Calculated properties

Task: estimate the r2SCAN on r2SCAN+rVV10 geometries result for one Kr atom in hydrogenated a-SiC containing 42 atom % H (Si40C44H60 supercell) (most favorable site in one cell, center to nearest glass atom 2.44 Å before insertion, shortest contact after insertion 2.59 Å for Kr–H) (remark: not checked against measurements; the glass is a bond-switching model).
Answer: gas insertion energy E_ins (w.r.t. the free gas, negative for binding) 0.20 eV

Task: estimate the LAK ΔSCF on r2SCAN geometries result for a Zn atom (with a share of the trapped electrons; neighbours O at 1.96, 2.00 and 2.15 Å; nearest metal Zn at 2.60 Å; 1.76 Å from the defect) at an O vacancy holding one H (charge -1; as H on metal; the missing O was bonded to 1 In and 3 Zn; nearest metals Zn at 1.5 Å, Zn at 1.8 Å, In at 2.0 Å, Zn at 2.5 Å and Zn at 3.1 Å) in amorphous In-Zn oxide (In:Zn = 1:3) (remark: not checked against measurements; a learned potential made the glass; it may ionize in a larger cell; metals trap two of the electrons, and in HSE06 such forms are almost never as stable as charge +1; without the cell's charged background, about 0.2 eV higher per unit of positive charge).
Answer: Zn 2p BE shift vs. mean Zn BE of the defect-free film 0.12 eV

Task: estimate the r2SCAN (VASP) result for Rh substituting for Al at an intrinsic stacking fault (ISF) on (111) in Al in No. 225 (remark: this method missed its lab check; the reference site may not be converged).
Answer: change in fault energy per 1% of sites, estimated for a dilute random solid solution 6.1 mJ/m²

Task: estimate the rev-vdW-DF2//r2SCAN+rVV10 result for the etch step *PtO + *O → PtO2(g) (the Pt is an adatom, and takes O from the terrace) on Pt(111) with a terrace O density of 8.4 per nm² (lateral cell area of 1.07 nm²) (remark: not checked against measurements; the saddle may be that of another motion).
Answer: energy barrier 0.42 eV, reverse activation barrier relative to the adsorbed products 1.66 eV and overall barrier height with desorption, max(E_j − E_i) for state j after state i 1.55 eV

Q: What does transition-state theory on HSE06-D3(BJ)//r2SCAN+rVV10 give for acetic acid adsorbed on amorphous Si3N4 with 4.3 NH2 and 4.3 NH per nm² (1.16 nm² cell) (remark: not checked against measurements; one patch of a glass that a learned potential made; the slab has a lower form)?
A: The activation energy of non-dissociative desorption at 250 °C (Arrhenius) is 0.98 eV, the log10(k_des/s⁻¹) for molecular desorption at 150 °C is 6.5, the log10(k_des/s⁻¹) for molecular desorption at 250 °C is 8.8, the log10(k_des/s⁻¹) for molecular desorption at 350 °C is 10.3 and the log10(k_des/s⁻¹) for molecular desorption at 450 °C is 11.3.

Q: What does PBE0-D3(BJ)//ωB97X-D3(BJ) give for gaseous B(CH2SiMe3)Cl2 (name: dichloro(trimethylsilylmethyl)borane)?
A: The IP_vert is 10.08 eV and the adiabatic IE is 9.37 eV.

Task: estimate the HSE06 hybrid DFT result for Zn on Mo's site in free-standing monolayer 2H-MoS2 (remark: such values missed their lab check).
Answer: donor level (1+/0) above E_v 0.26 eV, donor level (1+/0) below E_c 1.97 eV, absolute (+1/0) transition level (vacuum level = 0) -6.12 eV, acceptor level (0/1−) above E_v 1.15 eV, acceptor level (0/1−) below E_c 1.07 eV and absolute (0/-1) transition level (vacuum level = 0) -5.23 eV

Q: What does DFT (PBEsol) give for Ir in No. 225 (under (110)[001] shear, all other stress components relaxed) (remark: past the first instability in r2SCAN)?
A: The true stress in shear at 14% strain is 34.8 GPa, the true stress in shear at 17.5% strain is 39.2 GPa, the true stress in shear at 21% strain is 41.5 GPa, the true stress in shear at 24.5% strain is 42.2 GPa, the true stress in shear at 26.2% strain is 41.8 GPa and the true stress in shear at 28% strain is 39.6 GPa.

Q: What does LAK with a full core hole on r2SCAN geometries give for an O atom (neighbours Zn at 1.96 Å (which has 3 O), Zn at 1.97 Å (4 O), In at 2.11 Å (5 O), In at 2.16 Å (5 O); 2.71 Å from the defect) at an O vacancy (charge 0; the missing O was bonded to 2 In and 2 Zn; nearest metals Zn at 1.7 Å, In at 1.8 Å, In at 2.0 Å, Zn at 2.4 Å and Zn at 3.1 Å) in amorphous 5:1:6 indium-gallium-zinc oxide (broadened by 1 eV, energy scale aligned to the experimental peak of ZnO) (remark: not checked against measurements; a learned potential made the glass)?
A: The peak absorption cross section at the oxygen K edge (1st peak out of 4) is 1.06 Mb, the σ_peak (O K-edge, 2nd of 4 peaks) is 0.93 Mb, the maximum cross-section of the 3rd of 4 peaks in the O K-edge absorption spectrum is 0.47 Mb and the peak absorption cross section σ_peak at the oxygen K edge (4th peak out of 4) is 0.37 Mb.

Q: What does r2SCAN+rVV10 give for SiMe2(NMe2)2 adsorbed on bare Mo(110) (coverage 0.89 per nm², intact) (remark: this method missed its lab check; at best metastable, as a reacted form is lower in r2SCAN+rVV10)?
A: The adsorption energy E_ads (negative = exothermic) is -1.81 eV.

Task: estimate the rev-vdW-DF2 result for CH4(ads) → CH3(ads) + H(ads) on Al3Sc(111) with mixed Al/Sc termination (remark: not checked against measurements).
Answer: reaction energy E_rxn, non-interacting separate adsorbates 0.04 eV

Q: What does RPBE give for oxygen at the Σ13 (320)[001] symmetric tilt boundary of face-centered cubic Cu (areal solute density 1/0.69 nm⁻²) (remark: only its sign in r2SCAN was checked against measurements)?
A: The Δ(2γ_int) per solute atom in the Rice-Wang model, solute at its most stable site on either fracture surface (negative = embrittling) is -1.05 eV.

Q: What does LDA on r2SCAN+rVV10 geometries give for a short-circuited TiN(111)/Al0.67Sc0.33N(0001)/TiN(111) capacitor with a wurtzite film and N-terminated electrodes (ferroelectric: 8 cation layers, single domain, ordering: zigzag minority-cation chains, electrodes: rock-salt TiN strained to the ferroelectric, interfaces: abrupt) (remark: the same calculation in HSE06 missed its lab check; the electrode is strained by up to 5.6%)?
A: The E_C − E_F at the interface that the polarisation points away from is 2.09 eV, the E_C − E_F at the interface that the polarisation points towards is 2.10 eV, the depth of the valence-band maximum below the electrode Fermi level (P away from the interface) is 0.65 eV and the hole SBH at the interface on the head side of the polarization vector is 0.64 eV.

Task: estimate the LAK on r2SCAN geometries result for an O atom (bonded to 2 Ga and 1 Zn; 2.96 Å from the defect) at an O vacancy holding one H (charge -1; as H on metal; the missing O was bonded to 3 Ga; nearest metals Ga at 1.9 Å, Ga at 1.9 Å, Ga at 2.3 Å, Zn at 3.2 Å and Ga at 3.3 Å) in amorphous oxide of Ga and Zn in the atomic ratio 2:1 (remark: such values missed their lab check; a learned potential made the glass; metals trap two of the electrons, and in HSE06 such forms are almost never as stable as charge +1).
Answer: NQCC C_Q for ¹⁷O 5.59 MHz

Task: estimate the r2SCAN + SOC result for Heusler MgNi2In (remark: not checked against measurements).
Answer: squared Drude plasma energy 42.6 eV²

Q: What does DD-PBE0 on HSE06 geometries give for a defect pair of C at an interstitial site and Ge on a lattice site in diamond cubic Si (charge +1, spin 1/2, about Cs symmetry, nucleus: Si with 1 C at 1.85 Å and 3 Si at 2.34 to 2.45 Å, 1.85 Å from the atom with the most spin) (remark: sensitive to the k-mesh; rough, as it's sensitive to the k-mesh; the isotropic part lacks core polarization)?
A: The A_iso(²⁹Si) is 23.7 MHz and the A_dip(²⁹Si) (A∥ = A_iso + 2A_dip) is 0.65 MHz.

Q: What does HSE06 hybrid DFT give for normal O site near the interface of an amorphous Al2O3 film on amorphous In3GaZn2O8 (6.7 Å into the amorphous In3GaZn2O8 from interface 2, total charge +1, reaction: O-H → H on another O, sought towards the channel's middle) (remark: one path at one site in one model; not checked against measurements)?
A: The ΔE‡ (forward) is 0.18 eV, the energy of the transition state relative to the final state is 0.23 eV and the reaction energy is -0.05 eV.

Task: estimate the scalar-relativistic r2SCAN result for an isolated neutral Be–Hg atom pair (energetically lowest electronic state obtained).
Answer: HOMO energy at 1.6 Å -4.25 eV, HOMO energy at 1.8 Å -4.37 eV, HOMO energy at 2 Å -4.52 eV, HOMO energy at 2.2 Å -4.68 eV, HOMO energy at 2.4 Å -4.85 eV and HOMO energy at 2.6 Å -5.02 eV

Q: What does RPBE give for a Ti-on-Al substitution in C16 CuAl2 (remark: not checked against measurements)?
A: The lowest eigenvalue of the elastic dipole tensor (positive for lattice expansion) is -1.6 eV, the P_2, elastic dipole tensor eigenvalue with P_1 ≤ P_2 ≤ P_3 (positive for expansion) is 0.0 eV and the P_1 (elastic dipole principal values ordered P_1 ≥ P_2 ≥ P_3, positive for dilatation of the crystal) is 0.8 eV.

Q: What does r2SCAN meta-GGA give for a Cu-on-Al substitution in RuAl in No. 221?
A: The relaxation volume V_rel calculated with a supercell of 216 lattice sites is -1.4 Å^3, the nearest defect atom–Ru distance is 2.56 Å and the Bader net charge of the copper atom forming the defect is 0.07 e.

Task: estimate the DFT (PBEsol) result for zirconium atoms randomly occupying silicon lattice sites in ZrSi in No. 63 (concentration 12% on the silicon sublattice, 6.2 per 100 sites overall).
Answer: atomic RMSD from ideal lattice sites 0.19 Å and largest principal strain against the perfect crystal at equal volume (in any cell, uncertain by up to 2 points) 2.5 %

Q: What does r2SCAN+rVV10 give for hexafluorobutadiene adsorbed on bare NiAl(110) (coverage 1.08 per nm², intact) (remark: at best metastable, as a reacted form is lower in r2SCAN+rVV10)?
A: The E_def(surface) is 0.00 eV, the E_def(adsorbate) is 0.06 eV, the E_int between the deformed adsorbate and surface is -0.57 eV and the non-local dispersion part of the adsorption energy is -0.37 eV.

Task: estimate the optB88-vdW//r2SCAN+rVV10 result for the reaction RuO4 → RuO3* + O* at a full inhibitor layer of 2,2,6,6-tetramethyl-3,5-heptanedione (enol) (bound by Hthd → C11H19O2* + ½ H2; 1.9 per nm²) on bare Ru(0001) (1.57 nm² cell) (remark: not checked against measurements; from a constrained structure, not a true saddle; the inhibitors move aside, over an unknown barrier; the top may be a constrained point on the way into the layer).
Answer: energy of the transition state with respect to the separated reactants -0.88 eV and E_TS(inhibited) − E_TS(uninhibited), each at its best site 3.68 eV

Q: What does rev-vdW-DF2 give for Hf(NH)I4 adsorbed on Hf/N-terminated HfN(100) (remark: the program warned about an electronic state)?
A: The sum of net atomic Bader charges over the adsorbate is -1.38 e, the work function change upon adsorption at one adsorbate per 1.03 nm² is 2.01 eV and the top harmonic vibrational frequency of the adsorbed species is 3431 cm⁻¹.

Q: What does ωB97M-V/SMD//B3LYP-D4 give for the aqueous cleavage of the Si-O bond of SiF3-OB(OH)2 (a cluster model of borosilicate glass) by acid hydrolysis with H3O⁺ (3 further explicit waters, etchant at 1 mol/L, an alternative to the lowest path found, associative path) (remark: this method missed its lab check; rough, as a constrained structure stands in for a saddle; probably too high, as the hydronium must stay beside the bond)?
A: The Gibbs energy of activation at 25 °C taken as the largest increase from the reactants or any preceding minimum is 71.9 kJ mol⁻¹.

Q: What does ωB97M-V/C-PCM//B3LYP-D4 give for the scission of the Si-N bond of Si(NH2)2F-NHSiH3 (a Si3N4 model cluster) by HF2⁻ in aqueous solution (3 additional explicit water molecules, 1 M etchant, associative mechanism, second alternative to the lowest pathway found) (remark: this method missed its lab check; ωB97M-V's Si-N barriers are far below those from measured etch rates)?
A: The Gibbs energy of activation at 25 °C taken as the largest increase from the reactants or any preceding minimum is 59.8 kJ mol⁻¹.

Task: estimate the r2SCAN on rescaled PBEsol geometries result for a free-standing 0.42 nm diameter [111] nanowire of CoAl in Pm-3m (6 atoms per repeat, as Al3Co3).
Answer: DOS at E_F 0.718 states/(eV atom)

Task: estimate the HSE06 hybrid DFT result for nitrogen substituting for oxygen in amorphous indium zinc oxide with In:Zn = 5:1 (O site, d(In–O) = 2.09, 2.10, 2.16 Å in the defect-free cell) (remark: a learned potential made the glass; not checked against measurements, and a related check on crystals missed; the RPA puts such levels lower in energy; one site in one model; may include the glass's own relaxation).
Answer: transition level (1+/1−) below E_c 0.17 eV

Q: What does ωB97M-V//ωB97X-D3(BJ) give for the gas-phase dissociation SnH(OMe)2⁻ → Sn(OMe)2⁻ + H (remark: not checked against measurements)?
A: The dissociation energy at 0 K is 2.82 eV.

Task: estimate the HSE06 hybrid DFT result for a Zr-on-Ti substitution in tetragonal PbTiO3 (μ_i = μ_i(pure element) for every species) (remark: a hybrid suits this metal reservoir poorly; not checked against measurements).
Answer: defect formation enthalpy with the Fermi energy at midgap -0.58 eV, favoured charge state with the Fermi energy at the middle of the band gap 0.00 e and defect formation energy of the 0 charge state for E_F at the valence band edge -0.58 eV

Q: What does RPBE//rev-vdW-DF2 give for the reaction chain-C6* → CCCC* + C2* on Si-terminated tetragonal MoSi2(112) (chain-C6: a chain of bare carbon atoms)?
A: The transition-state energy relative to the adsorbed reactant is 2.29 eV.

Task: estimate the r2SCAN meta-GGA result for a single F-for-O substitution in an amorphous oxide with cation composition In:Ga:Zn = 1:4:1 (O site originally coordinated by Ga (1.82 Å), Zn (1.96 Å) and In (2.08 Å), E_F at the CBM, referenced to ½F2 and ½O2) (remark: a learned potential made the glass; not checked against measurements; one site in one model).
Answer: formation energy of the defect in the +1 charge state -0.69 eV and formation energy of the defect in the -1 charge state 0.30 eV